Calculated properties

According to transition-state theory with Eckart tunneling on PBE0-D3(BJ)//ωB97X-D3(BJ), the gas-phase oxidative addition Rh(C₂H₄)₂(acac) + PH₃ → RhH(C₂H₄)₂(acac)(PH₂), acac = pentane-2,4-dionate (acac: acetylacetonate) (remark: the same calculation in ωB97M-V missed its lab check on rates; may be far slower at low pressure) has a log10(k∞/cm³ molecule⁻¹ s⁻¹) at 100 °C of -21.0, a log10(k∞/cm³ molecule⁻¹ s⁻¹) at 200 °C of -19.4, a log10(k∞/cm³ molecule⁻¹ s⁻¹) at 300 °C of -18.4 and a log10(k∞/cm³ molecule⁻¹ s⁻¹) at 400 °C of -17.6. At the transition-state theory with Eckart tunneling on ωB97M-V//ωB97X-D3(BJ) level, the gas-phase reaction WO(NH₂)₂Cl₂ + NH₃ → WO(NH₂)₃Cl + HCl (remark: this method missed its lab check on rates) shows a log10(k∞/cm³ molecule⁻¹ s⁻¹) at 100 °C of -18.8, a log10(k∞/cm³ molecule⁻¹ s⁻¹) at 200 °C of -17.7, a log10(k∞/cm³ molecule⁻¹ s⁻¹) at 300 °C of -16.9 and a log10(k∞/cm³ molecule⁻¹ s⁻¹) at 400 °C of -16.4. At the transition-state theory with Eckart tunneling on r2SCAN-D4//ωB97X-D3(BJ) (ωB97X-V for some structures) level, the gas-phase reaction MoOF4 + Si(OCH3)(OSiH3)3 → Mo(OSi(OSiH3)3)(CH3O)F4 (second reactant: a molecular model of a methoxy group; surface modeled: silica) (remark: not checked against measurements) shows a log10(k∞/cm³ molecule⁻¹ s⁻¹) at 100 °C of -22.3, a log10(k∞/cm³ molecule⁻¹ s⁻¹) at 200 °C of -21.2, a log10(k∞/cm³ molecule⁻¹ s⁻¹) at 300 °C of -20.4 and a log10(k∞/cm³ molecule⁻¹ s⁻¹) at 400 °C of -19.8. According to transition-state theory with Eckart tunneling on r2SCAN-D4//ωB97X-D3(BJ), the gas-phase reaction Ru(C2H5)Cp(CO)2 + SiCl(OSiH3)3 → RuCpCl(CO)2 + Si(OSiH3)3(CH2CH3) (second reactant: a molecular model of a chloride; surface modeled: silica) (remark: not checked against measurements) has a log10(k∞/cm³ molecule⁻¹ s⁻¹) at 100 °C of -41.7, a log10(k∞/cm³ molecule⁻¹ s⁻¹) at 200 °C of -36.6, a log10(k∞/cm³ molecule⁻¹ s⁻¹) at 300 °C of -33.2 and a log10(k∞/cm³ molecule⁻¹ s⁻¹) at 400 °C of -30.8. According to transition-state theory with Eckart tunneling on ωB97M-V//ωB97X-D3(BJ), H + Si(CH₃)₄ → H₂ + Si(CH₂)(CH₃)₃ (abstraction, gas phase) has a log10(k∞/cm³ molecule⁻¹ s⁻¹) at 100 °C of -14.8, a log10(k∞/cm³ molecule⁻¹ s⁻¹) at 200 °C of -13.8, a log10(k∞/cm³ molecule⁻¹ s⁻¹) at 300 °C of -13.1 and a log10(k∞/cm³ molecule⁻¹ s⁻¹) at 400 °C of -12.6. At the transition-state theory with Eckart tunneling on r2SCAN-D4//ωB97X-D3(BJ) level, the homogeneous gas reaction WO₂Cl₂ + HF → WO(OH)Cl₂F (addition route) (remark: not checked against measurements; part of the path wasn't followed, so the barrier may be higher; may be far slower at low pressure) shows a log10(k∞/cm³ molecule⁻¹ s⁻¹) at 100 °C of -15.3, a log10(k∞/cm³ molecule⁻¹ s⁻¹) at 200 °C of -14.9, a log10(k∞/cm³ molecule⁻¹ s⁻¹) at 300 °C of -14.6 and a log10(k∞/cm³ molecule⁻¹ s⁻¹) at 400 °C of -14.4. According to transition-state theory with Eckart tunneling on PW6B95-D3(BJ)//ωB97X-D3(BJ), the gas-phase oxidative addition Rh(hfac)(CO)₂ + CH₄ -> RhH(hfac)(CH₃)(CO)₂ (hfac = hexafluoroacetylacetonate) (hfac: hexafluoroacetylacetonate) (remark: the same calculation in ωB97M-V missed its lab check on rates; may be far slower at low pressure) has a log10(k∞/cm³ molecule⁻¹ s⁻¹) at 100 °C of -35.8, a log10(k∞/cm³ molecule⁻¹ s⁻¹) at 200 °C of -30.8, a log10(k∞/cm³ molecule⁻¹ s⁻¹) at 300 °C of -27.5 and a log10(k∞/cm³ molecule⁻¹ s⁻¹) at 400 °C of -25.2. According to transition-state theory with Eckart tunneling on r2SCAN-D4//ωB97X-D3(BJ), the ligand-exchange pathway from ZrF₄ + SiH₂Cl₂ to ZrHF₃ + SiHCl₂F in the gas phase (remark: not checked against measurements) has a log10(k∞/cm³ molecule⁻¹ s⁻¹) at 100 °C of -24.2, a log10(k∞/cm³ molecule⁻¹ s⁻¹) at 200 °C of -22.2, a log10(k∞/cm³ molecule⁻¹ s⁻¹) at 300 °C of -20.9 and a log10(k∞/cm³ molecule⁻¹ s⁻¹) at 400 °C of -20.0. According to transition-state theory with Eckart tunneling on ωB97M-V//ωB97X-D3(BJ), the gas-phase silylation Rh(hfac)(CO)2 + SiHCl3 → Rh(SiCl3)(CO)2 + Hhfac (Hhfac: hexafluoroacetylacetone (enol), hfac: hexafluoroacetylacetonate) (remark: not checked against measurements) has a log10(k∞/cm³ molecule⁻¹ s⁻¹) at 100 °C of -27.0, a log10(k∞/cm³ molecule⁻¹ s⁻¹) at 200 °C of -24.4, a log10(k∞/cm³ molecule⁻¹ s⁻¹) at 300 °C of -22.7 and a log10(k∞/cm³ molecule⁻¹ s⁻¹) at 400 °C of -21.5. According to transition-state theory with Eckart tunneling on PW6B95-D3(BJ)//ωB97X-D3(BJ), the gas-phase protolysis Sn(CH3)3(NH2) + NH3 → Sn(CH3)2(NH2)2 + CH4 (remark: the same calculation in ωB97M-V missed its lab check on rates) has a log10(k∞/cm³ molecule⁻¹ s⁻¹) at 100 °C of -36.3, a log10(k∞/cm³ molecule⁻¹ s⁻¹) at 200 °C of -31.5, a log10(k∞/cm³ molecule⁻¹ s⁻¹) at 300 °C of -28.3 and a log10(k∞/cm³ molecule⁻¹ s⁻¹) at 400 °C of -26.1. According to transition-state theory with Eckart tunneling on PBE0-D3(BJ)//ωB97X-D3(BJ), the gas-phase reaction Mo(MeCp)(CO)(NO) + SiF(OH)(OSiH3)2 → MoH(OSiF(OSiH3)2)(MeCp)(CO)(NO) (second reactant: a molecular model of a silanol beside a fluoride; surface modeled: silica) (remark: not checked against measurements; overstated, as the saddle lies below the reactants) has a log10(k∞/cm³ molecule⁻¹ s⁻¹) at 100 °C of -12.5, a log10(k∞/cm³ molecule⁻¹ s⁻¹) at 200 °C of -13.6, a log10(k∞/cm³ molecule⁻¹ s⁻¹) at 300 °C of -14.3 and a log10(k∞/cm³ molecule⁻¹ s⁻¹) at 400 °C of -14.8. At the transition-state theory with Eckart tunneling on ωB97M-V//ωB97X-D3(BJ) level, the gas-phase abstraction Sc(acac)3 + OH → Sc(CH3C(O)CHC(CH2)O)(acac)2 + H2O (acac: acetylacetonate) (remark: not checked against measurements; overstated, as the saddle lies below the reactants) shows a log10(k∞/cm³ molecule⁻¹ s⁻¹) at 100 °C of -12.0, a log10(k∞/cm³ molecule⁻¹ s⁻¹) at 200 °C of -12.3, a log10(k∞/cm³ molecule⁻¹ s⁻¹) at 300 °C of -12.4 and a log10(k∞/cm³ molecule⁻¹ s⁻¹) at 400 °C of -12.5. At the transition-state theory with Eckart tunneling on ωB97M-V//ωB97X-D3(BJ) level, the gas-phase addition W((CH3)3CN)2(N(CH3)2)2 + N2H4 → W((CH3)3CNH)((CH3)3CN)(N(CH3)2)2(NH2NH) (remark: not checked against measurements; may be far slower at low pressure) shows a log10(k∞/cm³ molecule⁻¹ s⁻¹) at 100 °C of -26.7, a log10(k∞/cm³ molecule⁻¹ s⁻¹) at 200 °C of -24.5, a log10(k∞/cm³ molecule⁻¹ s⁻¹) at 300 °C of -23.0 and a log10(k∞/cm³ molecule⁻¹ s⁻¹) at 400 °C of -21.8. At the transition-state theory with Eckart tunneling on CCSD(T)//ωB97X-D3(BJ) level, the gas-phase oxygen transfer Pt(CH3)2(CO) + N2O → PtO(CH3)2(CO) + N2 (remark: the same calculation in ωB97M-V missed its lab check on rates; a lower saddle may exist; a far lower saddle may exist; its basis overbinds saddles with such heavy atoms, so the barrier is probably too low) shows a log10(k∞/cm³ molecule⁻¹ s⁻¹) at 100 °C of -29.7, a log10(k∞/cm³ molecule⁻¹ s⁻¹) at 200 °C of -26.1, a log10(k∞/cm³ molecule⁻¹ s⁻¹) at 300 °C of -23.8 and a log10(k∞/cm³ molecule⁻¹ s⁻¹) at 400 °C of -22.1. According to transition-state theory with Eckart tunneling on ωB97M-V//ωB97X-D3(BJ), the gas-phase reaction MoO2(acac)2 + C6H5OH → MoO(OC6H5)(acac)2(OH) (second reactant: a molecular model of a phenolic hydroxyl; surface modeled: an oxidised carbon mask, or a resist; acac: acetylacetonate) (remark: not checked against measurements) has a log10(k∞/cm³ molecule⁻¹ s⁻¹) at 100 °C of -28.9, a log10(k∞/cm³ molecule⁻¹ s⁻¹) at 200 °C of -26.5, a log10(k∞/cm³ molecule⁻¹ s⁻¹) at 300 °C of -24.8 and a log10(k∞/cm³ molecule⁻¹ s⁻¹) at 400 °C of -23.6. At the transition-state theory with Eckart tunneling on PW6B95-D3(BJ)//ωB97X-D3(BJ) level, the reaction of InF₃ with Si₂Cl₆ to form In(SiCl₃)F₂ and SiCl₃F in the gas phase (remark: not checked against measurements) shows a log10(k∞/cm³ molecule⁻¹ s⁻¹) at 100 °C of -15.9, a log10(k∞/cm³ molecule⁻¹ s⁻¹) at 200 °C of -15.6, a log10(k∞/cm³ molecule⁻¹ s⁻¹) at 300 °C of -15.4 and a log10(k∞/cm³ molecule⁻¹ s⁻¹) at 400 °C of -15.3. According to transition-state theory with Eckart tunneling on r2SCAN-D4//ωB97X-D3(BJ), the gas-phase ligand exchange Ti(N(CH3)2)4 + Al(CH3)2Cl → Ti(N(CH3)2)3Cl + Al(N(CH3)2)(CH3)2 (remark: not checked against measurements; a lower saddle may exist; overstated, as the saddle lies below the reactants) has a log10(k∞/cm³ molecule⁻¹ s⁻¹) at 100 °C of -9.6, a log10(k∞/cm³ molecule⁻¹ s⁻¹) at 200 °C of -9.6, a log10(k∞/cm³ molecule⁻¹ s⁻¹) at 300 °C of -10.3 and a log10(k∞/cm³ molecule⁻¹ s⁻¹) at 400 °C of -11.1. At the transition-state theory with Eckart tunneling on ωB97M-V//ωB97X-D3(BJ) level, the gas-phase protolysis SiH2Cl2 + CH3SH → SiH2ClSCH3 + HCl (remark: this method missed its lab check on rates; part of the path wasn't followed, so the barrier may be higher) shows a log10(k∞/cm³ molecule⁻¹ s⁻¹) at 100 °C of -28.3, a log10(k∞/cm³ molecule⁻¹ s⁻¹) at 200 °C of -25.3, a log10(k∞/cm³ molecule⁻¹ s⁻¹) at 300 °C of -23.3 and a log10(k∞/cm³ molecule⁻¹ s⁻¹) at 400 °C of -21.9. At the transition-state theory with Eckart tunneling on PBE0-D3(BJ)//ωB97X-D3(BJ) level, the gas-phase silylation Cu(dmap)2 + Si2H6 → Cu(SiH3)(dmap) + SiH3OCH(CH2N(CH3)2)(CH3) (dmap: 1-dimethylamino-2-propoxide) (remark: not checked against measurements) shows a log10(k∞/cm³ molecule⁻¹ s⁻¹) at 100 °C of -20.3, a log10(k∞/cm³ molecule⁻¹ s⁻¹) at 200 °C of -19.3, a log10(k∞/cm³ molecule⁻¹ s⁻¹) at 300 °C of -18.7 and a log10(k∞/cm³ molecule⁻¹ s⁻¹) at 400 °C of -18.2. According to transition-state theory with Eckart tunneling on CCSD(T)//ωB97X-D3(BJ), the ligand-exchange pathway from Sn(CH₃)₄ + BH₃ to SnH(CH₃)₃ + BH₂CH₃ in the gas phase (remark: not checked against measurements; its basis overbinds saddles with such heavy atoms, so the barrier is probably too low) has a log10(k∞/cm³ molecule⁻¹ s⁻¹) at 100 °C of -16.2, a log10(k∞/cm³ molecule⁻¹ s⁻¹) at 200 °C of -15.4, a log10(k∞/cm³ molecule⁻¹ s⁻¹) at 300 °C of -14.9 and a log10(k∞/cm³ molecule⁻¹ s⁻¹) at 400 °C of -14.5. At the transition-state theory with Eckart tunneling on PBE0-D3(BJ)//ωB97X-D3(BJ) level, the gas-phase insertion MoCp2Cl2 + SiCl2 → Mo(SiCl3)Cp2Cl (remark: the same calculation in ωB97M-V missed its lab check on rates; spin-contaminated; may be far slower at low pressure) shows a log10(k∞/cm³ molecule⁻¹ s⁻¹) at 100 °C of -14.3, a log10(k∞/cm³ molecule⁻¹ s⁻¹) at 200 °C of -14.7, a log10(k∞/cm³ molecule⁻¹ s⁻¹) at 300 °C of -15.0 and a log10(k∞/cm³ molecule⁻¹ s⁻¹) at 400 °C of -15.1. At the transition-state theory with Eckart tunneling on PBE0-D3(BJ)//ωB97X-D3(BJ) level, Cl + Pt(CH₃)₂(CO)₂ → HCl + Pt(CH₂)(CH₃)(CO)₂ (abstraction, gas phase) (remark: not checked against measurements; overstated, as the saddle lies below the reactants) shows a log10(k∞/cm³ molecule⁻¹ s⁻¹) at 100 °C of -9.4, a log10(k∞/cm³ molecule⁻¹ s⁻¹) at 200 °C of -9.4, a log10(k∞/cm³ molecule⁻¹ s⁻¹) at 300 °C of -9.3 and a log10(k∞/cm³ molecule⁻¹ s⁻¹) at 400 °C of -9.3. At the transition-state theory with Eckart tunneling on CCSD(T)//ωB97X-D3(BJ) level, the gas-phase protolysis VOCl3 + CH3OH → VO(CH3O)Cl2 + HCl (remark: the same calculation in ωB97M-V missed its lab check on rates; its basis overbinds saddles with such heavy atoms, so the barrier is probably too low) shows a log10(k∞/cm³ molecule⁻¹ s⁻¹) at 100 °C of -19.5, a log10(k∞/cm³ molecule⁻¹ s⁻¹) at 200 °C of -18.3, a log10(k∞/cm³ molecule⁻¹ s⁻¹) at 300 °C of -17.6 and a log10(k∞/cm³ molecule⁻¹ s⁻¹) at 400 °C of -17.0. At the transition-state theory with Eckart tunneling on PW6B95-D3(BJ)//ωB97X-D3(BJ) level, H + Nb(CH₃)₃Cl₂ → H₂ + Nb(CH₂)(CH₃)₂Cl₂ (abstraction, gas phase) (remark: not checked against measurements) shows a log10(k∞/cm³ molecule⁻¹ s⁻¹) at 100 °C of -12.4, a log10(k∞/cm³ molecule⁻¹ s⁻¹) at 200 °C of -12.0, a log10(k∞/cm³ molecule⁻¹ s⁻¹) at 300 °C of -11.6 and a log10(k∞/cm³ molecule⁻¹ s⁻¹) at 400 °C of -11.4.